Calculated properties

We ran PBE on L12 TaCo3 (space group Pm-3m) and found that its electronic DOS in a window of about ±0.2 eV centered on the Fermi energy is 0.994 states/eV per atom and its Fermi velocity averaged over the Fermi surface is 2.446 10⁵ m/s. When LiGaVS4 (space group Imma) (+1% biaxial strain in the (100) plane) is calculated with PBEsol, the average volume per atom is 18.1 A^3/atom.